compound; space group; system; method; remark; Seebeck coefficient at 900 K (doping 1e+18 per cm³) [μV/K]; Seebeck coefficient at 900 K (doping 1e+19 per cm³) [μV/K]; Seebeck coefficient at 900 K (doping 1e+20 per cm³) [μV/K]; Seebeck coefficient at 900 K (doping 1e+21 per cm³) [μV/K]
cubic InNNi₃; #221; electrons as charge carriers; HSE06 + spin-orbit coupling; -; 20; 20; 20; 17
orthorhombic Al₂Sn₂Sr₃; #71; electrons as charge carriers; HSE06 + spin-orbit coupling; -; -7; -7; -7; -5
trigonal CaSr₂Te₃; #164; electrons as charge carriers; r2SCAN + spin-orbit coupling; -; -628; -430; -237; -80
sillenite Bi₁₂GeO₂₀; -; holes; HSE06 + spin-orbit coupling; -; 766; 568; 370; 182
hexagonal Be₅Hf; #191; electrons as charge carriers; r2SCAN + spin-orbit coupling; The undoped crystal's own electrons and holes change the coefficient by 10 μV/K or more up to 10²¹ per cm³ at 300 K, up to 10²¹ at 600 K and up to 10²¹ at 900 K, and the second set's often at heavier doping and lower temperature too. Those values, of which some even have their sign reversed, hang on the overlap, and on giving electrons and holes the same relaxation time. HSE06 gives these bands no gap; 17; 17; 17; 12
hexagonal delafossite CuO₂Sc; -; holes; r2SCAN + spin-orbit coupling; -; 889; 691; 492; 292
hexagonal Pd₂Si; #189; holes; r2SCAN + spin-orbit coupling; The undoped crystal's own electrons and holes change the coefficient by 10 μV/K or more up to 10²¹ per cm³ at 300 K, up to 10²¹ at 600 K and up to 10²¹ at 900 K, and the second set's often at heavier doping and lower temperature too. Those values hang on the overlap, and on giving electrons and holes the same relaxation time. HSE06 gives these bands no gap; 16; 16; 15; 15
tetragonal AlB₂Mg₂Rh₅; #127; holes; r2SCAN + spin-orbit coupling; The undoped crystal's own electrons and holes change the coefficient by 10 μV/K or more up to 10²¹ per cm³ at 300 K, up to 10²¹ at 600 K and up to 10²¹ at 900 K, and the second set's often at heavier doping and lower temperature too. Those values hang on the overlap, and on giving electrons and holes the same relaxation time. r2SCAN can close a real gap; 23; 23; 23; 20
orthorhombic PtSiTi; #62; electrons as charge carriers; r2SCAN + spin-orbit coupling; The undoped crystal's own electrons and holes change the coefficient by 10 μV/K or more up to 10²⁰ per cm³ at 300 K, up to 10²¹ at 600 K and up to 10²¹ at 900 K, and the second set's often at heavier doping and lower temperature too. Those values, of which some even have their sign reversed, hang on the overlap, and on giving electrons and holes the same relaxation time. HSE06 gives these bands no gap; 3; 3; -1; -38
triclinic F₇PSr; #2; holes; HSE06 + spin-orbit coupling; -; 780; 582; 383; 186
BaAgInF6; P312; holes; HSE06 + spin-orbit coupling; The holes are so heavy that they may hop rather than move in bands, which the calculation assumes; 870; 672; 473; 272
Y2SnTe4; C2/m; electrons; HSE06 + spin-orbit coupling; -; -433; -442; -252; -85
monoclinic MoN₃Y; #11; electrons as charge carriers; HSE06 + spin-orbit coupling; -; -647; -449; -258; -111
orthorhombic Bi₃O₁₆V₄Y; #21; electrons as charge carriers; r2SCAN + spin-orbit coupling; -; -765; -566; -368; -168
Li2PO2N; Cmc21; holes; HSE06 + spin-orbit coupling; The holes are so heavy that they may hop rather than move in bands, which the calculation assumes; 912; 714; 516; 316
wurtzite-stannite Ag₂S₄SiZn; -; holes; HSE06 + spin-orbit coupling; -; 717; 519; 322; 139